First-principles data

Q: What does r2SCAN give for tetragonal B3AsSb2 (I-4m2)?
A: The ΔEf is 0.2 eV/atom.

Q: What does SevenNet-0 (machine-learned potential) give for orthorhombic PtPdGeSi (Pmc2_1)?
A: The ΔEf is -0.5 eV/atom.

Q: What does r2SCAN give for tetragonal MnFe2Pt9 (P4/mmm) (remark: doubtful: it includes the strain energy of another functional's geometry)?
A: The ΔEf is -0.4 eV/atom.

Task: estimate the PBEsol result for trigonal ZrSi5C6 (P3m1).
Answer: ΔEf -0.1 eV/atom

Task: estimate the r2SCAN result for CoAgSi2 (Pmn21).
Answer: ΔEf 0.1 eV/atom

Task: estimate the AM05 result for Sc2Al (P63/mmc).
Answer: ΔEf -0.3 eV/atom

In the lab, LiNbO3 (hexagonal, R3c) shows a formation enthalpy of -1365.2 kJ/mol (298 K).
Task: estimate the r2SCAN result for monoclinic LiNbO3 (C2/m) (remark: doubtful: it includes the strain energy of another functional's geometry).
Answer: ΔEf -2.8 eV/atom

Task: estimate the PBEsol result for ScLaAl2O6 (P-3m1).
Answer: ΔEf -3.2 eV/atom

Task: estimate the PBE result for tetragonal Ag2In4Sn (I4mm) (remark: doubtful: it includes the strain energy of another functional's geometry).
Answer: ΔEf 0.1 eV/atom

Q: What does PET-OMAD-S (machine-learned potential) give for trigonal Al3NPAs (P3m1)?
A: The ΔEf is -0.5 eV/atom.

Q: What does PET-OMat-S (machine-learned potential) give for InB2N3 (C2/m) (remark: doubtful: it relaxed to a cell whose proportions differ from the given one's by over 8%)?
A: The ΔEf is -0.4 eV/atom.

Task: estimate the PBEsol result for monoclinic InAl3AsBi3 (Cm).
Answer: ΔEf 0.0 eV/atom

Task: estimate the PBE result for cubic Cu4SnN4 (P-43m) (remark: doubtful: it includes the strain energy of another functional's geometry).
Answer: ΔEf 0.8 eV/atom

Task: estimate the r2SCAN result for orthorhombic HfZrO4 (Pmmn) (remark: doubtful: it includes the strain energy of another functional's geometry).
Answer: ΔEf -3.8 eV/atom

Q: What does LDA give for Ga2NSb (Cm) (remark: doubtful: it includes the strain energy of another functional's geometry)?
A: The ΔEf is -0.1 eV/atom.

Q: What does LDA give for monoclinic In2Ga2P3Sb (Cm)?
A: The ΔEf is -0.2 eV/atom.

Q: What does PBE+D3(BJ) give for trigonal W3ZrSSe7 (P3m1)?
A: The ΔEf is -0.7 eV/atom.

Q: What does PBE give for trigonal Ga3PSb2 (P3m1)?
A: The ΔEf is -0.2 eV/atom.

Q: What does PBEsol give for CsSnI2Br perovskite (P4/mmm)?
A: The ΔEf is -1.2 eV/atom.

Q: What does PET-OMAD-S (machine-learned potential) give for rhombohedral AuLi4 (R-3m)?
A: The ΔEf is -0.1 eV/atom.

Q: What does MS2 give for orthorhombic AgIn4 (Ccce) (remark: doubtful: it includes the strain energy of another functional's geometry)?
A: The ΔEf is 0.0 eV/atom.

Task: estimate the SevenNet-0 (machine-learned potential) result for Au2PbPAs (Amm2).
Answer: ΔEf -0.1 eV/atom

Q: What does PBEsol give for monoclinic CuAlW2O8 (P2)?
A: The ΔEf is -2.1 eV/atom.

Task: estimate the WC result for hexagonal Fe3Sn (P6_3/mmc) (ferromagnetic order) (remark: doubtful: it includes the strain energy of another functional's geometry).
Answer: ΔEf 0.0 eV/atom